Simulation summary

Σ97 (5 5 12)[1-10] symmetric tilt grain boundary in bcc Ta | r²SCAN + Landauer transport (remark: this method missed its lab check; may depend on the cell's size) | RA 0.650 fΩ m² | electron reflection coefficient R (mean) 53.0 % | G/A (Landauer) 0.8150 ×10¹⁵ S/m²
fcc Ir(111)/FeB-type TiSi(010) interface, listed bottom to top, common cell with 15:3 surface unit cells, peak strain 1.3%, successive crystals' close-packed directions rotated 8° | r²SCAN + Landauer transport (remark: this method missed its lab check on sharp joins of pure metals; an idealized interface; it has moments that may be an artifact) | RA 4.39 fΩ m² | mean electron reflection probability for incidence from the lower Ir 92.1 % | ⟨R⟩ from the top TiSi side 39.7 % | G/A (Landauer) 0.1500 ×10¹⁵ S/m²